Task: estimate the DFT (PBEsol) result for Na2TaNbO6 (R-3).
Answer: V/N 12 Å^3/atom